Computed values

We ran r²SCAN on Ta$_{2}$YLaO$_{8}$ [P2, No. 3] (under biaxial strain of -1.2% in the (001) plane) and found that its volume is 12.9 Å³/atom.
We ran GGA-PBEsol on In$_{2}$ZnLaMg [I4mm, No. 107] and found that its density of states within about 0.2 eV of the Fermi level is 0.297 states/eV per atom, its shear modulus (Hill average) is 32.39 GPa, its Young's modulus (Hill average) is 81.56 GPa, its elastic constant C11 is 90.96 GPa, its elastic constant C12 is 33.48 GPa and its elastic constant C13 is 45.20 GPa.
When AlMg$_{3}$Ba$_{2}$ [R-3m, No. 166] is calculated with SevenNet-0 (machine-learned potential), the elastic constant C44 is 13.04 GPa, the Poisson's ratio (Hill average) is 0.290, the longitudinal speed of sound in a polycrystal is 3.541 km/s, the transverse speed of sound in a polycrystal is 1.926 km/s and the elastic Debye temperature is 203.4 K.
We ran AM05+SOC on Fe$_{4}$MoSc [F-43m, No. 216] and found that its net magnetic moment is 1.08 μB/atom.